DFT results

- CuAu-ordered InAlAs2 (space group P-4m2), Al vacancy: r²SCAN+rVV10 with HSE06 band edges (remark: further charges may be stable) number of singly occupied orbitals in the +1 charge state 0.00, number of singly occupied orbitals in the -2 charge state 1, number of singly occupied orbitals in the -3 charge state 0.00
- Hf2AlGe3 (space group Amm2), (001) surface, ending in Ge over Hf: r2SCAN mean surface excess energy per unit area 1.20 J m⁻², mean tensile surface stress τ (in-plane average) 1.9 N/m
- magnesium molybdenum nitride (Mg3MoN4) (space group Pmn2_1, #31), molybdenum self-interstitial (Mo_i): r²SCAN with HSE06 band edges (remark: further charges may be stable) number of singly occupied orbitals in the +5 charge state 1, number of singly occupied orbitals in the +4 charge state 0.00, number of singly occupied orbitals in the +3 charge state 1, number of singly occupied orbitals in the +2 charge state 2, number of singly occupied orbitals in the +1 charge state 1, number of singly occupied orbitals in the 0 charge state 0.00
- silver bismuth copper fluoride (AgBiCu2F8) (space group I422, #97), (112) facet, F termination above F, F, F and AgBiCu2: r2SCAN calculated surface band gap 1.03 eV